{"compound": "RbIn3", "space_group": "I-4m2", "method": "LDA", "remark": "doubtful: it includes the strain energy of another functional's geometry", "ΔE_f [eV/atom]": -0.18}
{"compound": "CaMo6Se8", "space_group": "R-3", "system": "selenium-site iodine (next to 1 Ca and 3 Mo), sublattice concentration 1/16", "method": "N12", "electronic density of states near the Fermi level (within about 0.4 eV) [states/eV per atom]": 0.398}
{"compound": "MnSeO4", "space_group": "Cmcm", "method": "PBEsol0", "computed energy gap [eV]": 3.44}
{"compound": "LaRuFeSi2", "space_group": "I-4m2", "method": "PBEsol", "remark": "without LO-TO splitting", "highest-frequency Γ mode without LO–TO splitting [cm^-1]": 439}
{"compound": "Hf3IrAl3Si2", "space_group": "P31m", "system": "Ge substituting for Si, 1 in 6", "method": "vdW-DF3-opt2", "electronic density of states near the Fermi level (within about 0.4 eV) [states/eV per atom]": 0.576}
{"compound": "(100)-oriented Fe2Pd6Cu surface", "space_group": "Fmmm", "system": "3.9 Å thick layer", "method": "HSE06", "remark": "doubtful: it includes the strain energy of another functional's geometry", "surface energy per unit area [J/m2]": 1.55}
{"compound": "Mn2CoGe", "space_group": "F-43m", "system": "cobalt-site palladium, sublattice concentration 1/8", "method": "PBEsol", "remark": "doubtful", "electronic density of states near the Fermi level (within about 0.4 eV) [states/eV per atom]": 0.792, "spin polarization P close to the Fermi level [%]": 62.63, "net spin magnetic moment per cell [μ_B]": 25, "maximum site-projected spin moment [μ_B]": 2.712}
{"compound": "(11-20)-oriented CaCuSb surface", "space_group": "P6_3/mmc", "system": "4.4 Å thick layer", "method": "r2SCAN+SOC", "E_vac − E_CBM [eV]": 2.95}
{"compound": "Y6SbTe3S2", "space_group": "C2/m", "method": "LDA", "electronic density of states near the Fermi level (within about 0.4 eV) [states/eV per atom]": 0.423}
{"compound": "FePt2", "space_group": "I4/mmm", "system": "(001) surface, 5.7 Å film", "method": "HSE06", "magnetic moment per atom [Bohr magnetons per atom]": 1.40}
{"compound": "WMoRh2Co4", "space_group": "Amm2", "system": "neutral vacancy on the tungsten sublattice, 32 atoms/cell", "method": "PBEsol", "electronic density of states near the Fermi level (within about 0.4 eV) [states/eV per atom]": 1.064, "spin polarization P close to the Fermi level [%]": -2.58, "net spin magnetic moment per cell [μ_B]": 0.935, "maximum site-projected spin moment [μ_B]": 0.604}
{"compound": "Sn2GeSi3N8", "space_group": "C2/m", "system": "silicon-site antimony (6-fold site), sublattice concentration 1/6", "method": "HSE06", "remark": "doubtful: it includes the strain energy of another functional's geometry", "substitutional energy [eV]": 4.88}
{"compound": "(110)-oriented Ta4W3Mo4 surface", "space_group": "C2/m", "system": "8.9 Å thick layer", "method": "r2SCAN", "electronic density of states near the Fermi level (within about 0.2 eV) [states/eV per atom]": 0.748}
{"compound": "(10-10)-oriented In2GaN3 surface", "space_group": "P-3m1", "system": "11.0 Å thick layer", "method": "PBEsol", "work function [eV]": 5.07}
{"compound": "CoNiAs", "space_group": "P-62m", "system": "(10-10) surface, 5.2 Å film", "method": "PBEsol", "computed energy gap [eV]": 0.00}
{"compound": "TeAsI", "space_group": "P2_1/m", "system": "freestanding sheet, 1L", "method": "MACE-MPA-0+D3(BJ) (machine-learned potential)", "cleaving energy [J/m2]": 0.36}